First-principles data

Mg6SeO5 in P31m, no. 157; r2SCAN-L; E_mix (ref. MgSe and MgO, both P63mc) 71.51 meV atom⁻¹
Mg3SeO2 in Cmc2_1, no. 36; HSE06 (remark: doubtful: it includes the strain energy of another functional's geometry); E_mix (ref. MgSe and MgO, both P63mc) 44.59 meV atom⁻¹